Computed values

Crystal	Symmetry	Case	Functional	Remark	Result
Sr2ZrTiO6	I4/m, No. 87	-	r2SCAN	-	volume 12.9 Å³ per atom
ordered In0.75Ga0.25Se	P3m1, No. 156	-1% [11-20] uniaxial strain	HSE06@PBE	-	theoretical band gap 1.02 eV
CdPbSSe	R3m	+1.5% biaxial strain in the (11-20) plane	PBEsol	-	mean electron effective mass 0.21 electron masses
CoPdPt2Ni4	Pmmm, No. 47	-	SevenNet-l3i5 (machine-learned potential)	without LO-TO splitting	highest zone-center phonon frequency 260 cm⁻¹